tetragonal Cu2HfSi2 (No. 139)
functional: MS0
cell volume per atom: 13.8 Å³ per atom

trigonal HfSe2Te2Ti (No. 156)
functional: r2SCAN+rVV10
cell volume per atom: 26.5 Å³ per atom

trigonal Al3BN2P2 (No. 156)
functional: DFT-PBEsol
cell volume per atom: 13.1 Å³ per atom

tetragonal Ba10CaLa (No. 139), (100) plane strained biaxially by +2%
functional: r2SCAN+SOC
cell volume per atom: 61.7 Å³ per atom

Ni2AgSn (Cmcm)
functional: DFT-PBEsol
cell volume per atom: 14.2 Å³ per atom

orthorhombic Co2Mo (No. 63)
functional: DFT-PBEsol
cell volume per atom: 11.6 Å³ per atom

cubic CoPSe (No. 198)
functional: DFT-HSE06
cell volume per atom: 14.3 Å³ per atom

Ti3S5Se (R3)
functional: rVV10
cell volume per atom: 20.1 Å³ per atom